crystal  method  valence band offset (film relative to the substrate) [eV]  conduction band offset (film relative to the substrate) [eV]
SiO2(101) [P41212] with a Sr2Ge(001) [Pnma] overlayer  r²SCAN+rVV10 with HSE06 band edges  5.73  -1.05
I41/a NbO2(100) on P42/mnm MgF2(100)  r²SCAN+rVV10 with HSE06 band edges  6.21  -1.90
TcP3(100) [Pnma] with a CaSb2O6(11-20) [P-31m] overlayer  r²SCAN+rVV10 with HSE06 band edges  -3.38  0.47
AgBr(111) [Fm-3m] with a SrMg2Sb2(0001) [P-3m1] overlayer  r²SCAN+rVV10 with HSE06 band edges  1.58  0.93